Computed values

| formula | space group | system | method | remark | result |
|---|---|---|---|---|---|
| In-Ga-Zn oxide (amorphous, 1:4:1 metal atomic ratio) | - | O atom (bonded to 2 Ga and 1 Zn; 3.79 Å from the defect) at an O vacancy (charge +2; the missing O was bonded to 1 In, 1 Ga and 1 Zn; nearest metals Ga at 2.4 Å, Zn at 2.6 Å, In at 2.6 Å, Ga at 2.8 Å and Ga at 2.9 Å) | HSE06 on r2SCAN geometries | such values missed their lab check; a learned potential made the glass | ¹⁷O NMR quadrupolar coupling parameter C_Q 6.29 MHz |
| amorphous Si3N4 with 4.3 NH2 and 4.3 NH per nm² | - | etch step (*N)2(*NH)Si(NH2) + HCl(g) → (*N)2(*NH)SiCl + NH3(g) (HCl replacing NH2), at the Si that starts bonded to N at 1.71, N at 1.71, N at 1.81 and N at 1.85 Å, whose 1.71 Å bond breaks, 1.16 nm² cell | RPBE//r2SCAN+rVV10 | not checked against measurements; its edge-sharing tetrahedra may be unusually reactive; one patch of a glass that a learned potential made; one site of one small amorphous model; the surface is metastable, as it has a lower form | reaction energy from separated reactants to separated products -0.34 eV; energy of the adsorbed products relative to the separated reactants -0.42 eV; E_des of the gaseous product 0.08 eV |
| (001) SrTiO3/LaScO3 perovskite SL | - | 1/1 layers, relaxed at zero stress, Pc, referred to pseudocubic axes, a ≤ b, uniform domain at 0 K, clamped | r2SCAN+rVV10 with PBEsol's Born charges and ε∞ | this method missed its lab check; the cell is polar, so this may be a frozen ferroelectric's response; omits the quantum motion that keeps real SrTiO3 non-polar | εr (E ⊥ layers, between ±1 MV/cm) 36.7; field-induced polarisation at E = 1 MV/cm out of plane, stiffer polarity 3.15 μC/cm²; Ue at 1 MV/cm, field normal to the layers in the stiffer sense 1.56 J/cm³; ΔP(1 MV/cm) normal to the layers, softer sense 3.17 μC/cm²; dielectric energy density at 1 MV/cm normal to the layers, softer field direction 1.58 J/cm³ |
| amorphous In-Zn-O with In:Zn = 1:1 | - | O atom (bonded to 1 In and 3 Zn; 2.55 Å from the defect) at an O vacancy with one H 2.3 Å away (charge -1; as H on metal; the missing O was bonded to 1 In and 3 Zn; the metals nearest to the vacant site are In at 1.9 Å, Zn at 2.0 Å, Zn at 2.2 Å, Zn at 2.2 Å and In at 3.0 Å) | r2SCAN meta-GGA | not checked against measurements; a learned potential made the glass; it may ionize in a larger cell; metals trap two of the electrons, and in HSE06 such forms are almost never as stable as charge +1; without the cell's charged background, about 0.2 eV higher per unit of positive charge; with the core hole its sign may differ | initial-state O 1s core-level shift (CLS) from the mean O binding energy in the defect-free film -0.04 eV; initial-state O 1s core-level binding energy shift relative to the same atom in the defect-free structure 0.30 eV |
| Al3Hf | I4/mmm | free-standing 0.79 nm diameter [110] nanowire, D022 structure, 16 atoms per repeat, as Al12Hf4, 300 K, current along the wire | PBEsol + non-self-consistent spin-orbit coupling on rescaled r2SCAN geometries | not checked against measurements; run without spin, though it may be magnetic | ballistic conductance G with a rigid -0.2 eV shift of the Fermi level 3.33 G₀; ballistic conductance G with a rigid -0.1 eV shift of the Fermi level 2.90 G₀; ballistic conductance G with a rigid +0.1 eV shift of the Fermi level 2.24 G₀; ballistic conductance G with a rigid +0.2 eV shift of the Fermi level 2.52 G₀ |
| amorphous Ga-Zn oxide (Ga:Zn = 1:5) | - | O atom (of a hydroxyl; neighbours Zn at 2.01 Å (which has 4 O), Zn at 2.03 Å (4 O), Zn at 2.07 Å (4 O); H at 0.968 Å; 0.97 Å from the defect) at interstitial H (charge +1; as a hydroxyl; nearest metals Zn at 2.3 Å, Zn at 2.5 Å, Zn at 2.5 Å, Zn at 2.6 Å and Zn at 2.7 Å), 1 eV broadening, energy scale calibrated to ZnO's measured peak | r2SCAN with half a core hole | such values missed their lab check; a learned potential made the glass | O K-edge XANES onset energy at σ = 0.25 Mb 534.23 eV; O K-edge XAS centroid (528–548 eV) 540.17 eV; oxygen K-shell absorption peak energy Ep (only peak) 538.0 eV |
| Ru(acac)2(CO)2 adsorbed on Ru(10-15) | - | acac: acetylacetonate | optB88-vdW//rev-vdW-DF2 | the same calculation in rev-vdW-DF2 missed its lab check on binding energies; some starts fell apart, so it may be short-lived | harmonic Gibbs free energy of adsorption at 10 Pa and 400 °C -1.15 eV |
| SiO2 on the polar faces of Al0.25Ga0.75N | - | interstitial H (charge -1; 4.5 Å into the Al0.25Ga0.75N from the interface at the N face (000-1) of Al0.25Ga0.75N; nearest its centre are H at 0.0 Å, Al at 1.7 Å and Al at 1.8 Å) in a stack | PBEsol on HSE06 geometries | atoms' shifts narrowly missed their lab check; one small model of the interface | defect-induced initial-state Ga 2p core-level shift for one atom 3.7 Å from the defect center -0.42 eV |
| anatase TiO2 | I41/amd | vanadium (V, which isn't a vacancy) on Ti's site, net spin 0 μB at charge +1 and 1 μB at charge 0 | DD-r2SCAN | - | (+1/0) level relative to the valence band maximum 2.19 eV; (+1/0) level's depth below the conduction band minimum 1.78 eV |
| amorphous In-Ga oxide (In:Ga = 1:2) | - | Ga atom (bonded to 4 O; 3.70 Å from the defect) at interstitial H (charge -1; as a hydroxyl; nearest metals Ga at 2.5 Å, In at 2.7 Å, Ga at 2.8 Å, Ga at 3.0 Å and In at 3.1 Å) | r2SCAN meta-GGA | not checked against measurements; a learned potential made the glass; metals trap two of the electrons, and in HSE06 such forms are almost never as stable as charge +1; without the cell's charged background, about 0.2 eV higher per unit of positive charge; with the core hole its sign may differ | initial-state Ga 1s core-level shift (CLS) from the mean Ga binding energy in the defect-free film -0.07 eV; initial-state Ga 1s core-level binding energy shift relative to the same atom in the defect-free structure 0.02 eV |
| reaction Ir(cod)(Cp)* → Ir(cyclo[CCH2CH2CHCHCH2CH2CH])(Cp)* + H* on Ir(211) precovered with 7.7 CO per nm² | - | 1.82 nm² cell, cod: 1,5-cyclooctadiene | RPBE//rev-vdW-DF2 | the reactant is unbound in this method, so this means little | reaction barrier measured from the adsorbed reactant 1.49 eV |
| 4H-SiC | P63mc | Al on C's site, 4H polytype, hexagonal (h) C site, charge +3, 2 unpaired electrons, Al relaxed off the site, like an interstitial beside a vacancy, no free-carrier scattering, 1e20 defects/cm³ | HSE06 (partly with r2SCAN force constants) + T-matrix and Boltzmann transport | the same calculation in r2SCAN missed its lab check on dopants that give free carriers; the defect's scattering is probably a little low; leaves out scattering by the defect's spin or reorientation; from a small supercell, whose images affect the defect strongly | average defect scattering rate of 2 THz phonons from the force-constant difference alone 1.0 ns⁻¹; average defect scattering rate of 3 THz phonons from the force-constant difference alone 7.0 ns⁻¹; average defect scattering rate of 4 THz phonons from the force-constant difference alone 41 ns⁻¹; average defect scattering rate of 6 THz phonons from the force-constant difference alone 370 ns⁻¹; average defect scattering rate of 8 THz phonons from the force-constant difference alone 190 ns⁻¹; average defect scattering rate of 12 THz phonons from the force-constant difference alone 180 ns⁻¹ |